{"compound": "rock-salt HfC", "space_group": "Fm-3m", "system": "neutral C vacancy, 32-atom cell, Hf-rich", "method": "DFT (PBE)", "energy of formation [eV]": -0.7}
{"compound": "Cd5S3Se2", "space_group": "I-4m2, no. 119", "system": "(100) surface, 6.3-Å-thick slab", "method": "DFT (PBEsol)", "CBM depth below vacuum [eV]": 4.1}
{"compound": "Lu2AlGaB8", "space_group": "Amm2", "system": "neutral B vacancy (site 1 of 5), 24-atom cell", "method": "r2SCAN meta-GGA", "average DOS within approximately ±0.4 eV of the Fermi level [states/eV per atom]": 0.175}
{"compound": "cadmium gallium oxide spinel", "system": "V_O^{0}, relative to the pure elements, supercell of 28 atoms", "method": "DFT (PBEsol)", "energy of formation [eV]": 3.9}
{"compound": "PtNiSi2", "space_group": "Pmn21", "system": "(010) surface, 10.8 Å film", "method": "r2SCAN meta-GGA", "remark": "doubtful: it includes the strain energy of another functional's geometry", "surface energy γ [J/m^2]": 1.9}
{"compound": "Bi2Sb2Se3Te3", "system": "two-dimensional (2D) nanosheet", "method": "DFT (PBE)", "computed band gap E_g [eV]": 0.7}
{"compound": "TaReS2Te2", "space_group": "Imm2", "system": "(110) surface, 15.3 Å film", "method": "DFT (PBE)", "remark": "doubtful: it includes the strain energy of another functional's geometry", "surface energy γ [J/m^2]": 0.4}
{"compound": "PbS2Zn", "space_group": "Cm, no. 8", "method": "HSE06@PBE", "computed band gap E_g [eV]": 1.6}
{"compound": "O5TiW", "space_group": "Pmn21, no. 31", "system": "(100) surface, 3.8-Å-thick slab", "method": "r2SCAN meta-GGA", "CBM depth below vacuum [eV]": 4.2}
{"compound": "C2GeSi2Sn", "space_group": "P3m1, no. 156", "system": "Ga_Ge, on 1 of 4 sublattice sites", "method": "DFT (PBEsol)", "unit-cell edge length a [Å]": 3.451, "cell parameter along the c axis [Å]": 8.859, "average bond length at the dopant site (3 nearest neighbors) [Å]": 2.307, "relative change in volume per atom [%]": -0.808}
{"compound": "HfO6SnSr2", "space_group": "I4/m, no. 87", "system": "(100) surface, 5.7-Å-thick slab", "method": "DFT (PBEsol)", "surface energy γ [J/m^2]": 1.1}
{"compound": "beryllium dibromide", "space_group": "P3121, no. 152", "system": "Au_Be, on 1 of 9 sublattice sites", "method": "DFT (PBE)", "ΔE_sub [eV]": 3.2}
{"compound": "2H-plumbous iodide", "system": "two-dimensional (2D) nanosheet, 2-layer", "method": "DFT-LDA", "m_h* (harmonic average over directions) [m₀]": 1.868}
{"compound": "CMoW", "space_group": "P21212, no. 18", "system": "(001) surface, 18.1-Å-thick slab", "method": "r2SCAN meta-GGA", "surface energy γ [J/m^2]": 3.3}
{"compound": "Ga2SSe", "system": "V_Ga^{0} (next to 1 Ga and 3 S) in a sheet, 36-atom host supercell", "method": "HSE06+D3(BJ)", "remark": "doubtful", "ionisation energy [eV]": 6.5}
{"compound": "B2 MnZn", "space_group": "Pm-3m", "system": "Ga substituting for Zn, 1 in 16", "method": "r²SCAN+rVV10", "average DOS within approximately ±0.4 eV of the Fermi level [states/eV per atom]": 0.407, "net spin magnetization integrated over the cell [μ_B]": 0.000, "largest local spin magnetic moment μ_spin [μ_B]": 3.773}
{"compound": "AlC2Ta3 MAX phase", "system": "Zn_Al, 12.5% Zn doping", "method": "DFT (PBE)", "unit-cell edge length a [Å]": 3.102, "cell parameter along the c axis [Å]": 19.23, "average bond length at the dopant site (12 nearest neighbors) [Å]": 2.982, "relative change in volume per atom [%]": 0.018}
{"compound": "As2Ga6InSb5", "space_group": "R3m, no. 160", "method": "vdW-DF-cx", "remark": "doubtful: it includes the strain energy of another functional's geometry", "formation energy from the elements [eV per atom]": -0.2}
{"compound": "C4NbTa3", "space_group": "Cmmm, no. 65", "system": "Cl_C (next to 1 Nb and 5 Ta), on 1 of 16 sublattice sites", "method": "rSCAN", "average DOS within approximately ±0.4 eV of the Fermi level [states/eV per atom]": 0.336}
{"compound": "Co4GeSi3", "space_group": "R3", "system": "neutral Si vacancy, 32-atom cell, from the pure elements", "method": "MACE-MPA-0 (machine-learned potential)", "energy of formation [eV]": 1.8}
{"compound": "Hf2MoO10W", "space_group": "Cm, no. 8", "method": "DFT-LDA", "remark": "doubtful: the average over energy may be far from the value at the Fermi level itself, and can even change the other way", "average DOS within approximately ±0.4 eV of the Fermi level [states/eV per atom]": 0.024}
{"compound": "C3Ge2Sn3", "space_group": "Cmm2, no. 35", "method": "DFT (PBEsol)", "mass per unit volume [g/cm³]": 6.139, "mean NN distance [Å]": 1.996, "unit-cell edge length a [Å]": 5.991, "unit cell dimension b [Å]": 7.283, "cell parameter along the c axis [Å]": 6.663, "average distance between each C atom and its closest neighbour [Å]": 1.401}
{"compound": "AlCoLiNaO4", "space_group": "Cm, no. 8", "method": "DFT (PBE)", "formation energy from the elements [eV per atom]": -2.0}
{"compound": "CdPb4STe4", "space_group": "R3m, no. 160", "method": "SCAN", "computed lowest direct bandgap [eV]": 0.862}